DFT results

With r²SCAN, we obtain for BO8P2RbZn (P-1) (for T = 600 K) a median phonon group velocity (heat-carrying modes, minimum-κ direction) of 1.5 km/s and a κ-weighted median phonon lifetime for transport along the least conductive direction of 2.6 ps.